DFT results

Hf1 In2 Se3 (space group P21/m), 2D sheet, 2-layer
functional: HISS+SOC
ionization energy: 4.40 eV

Li1 N3(11-20) (space group R-3m), 8.1 Å thin film
functional: DFT (r2SCAN)
ionization energy: 6.12 eV

Ga1 In1 S1 Se1 (space group Cm), 2D sheet, 2-layer
functional: r²SCAN+D3(BJ)
remark: doubtful
ionization energy: 5.70 eV

ordered In0.5Ga0.5Bi(1 1 0) (space group I-42d), 6.9 Å thin film
functional: DFT (r2SCAN)
ionization energy: 4.34 eV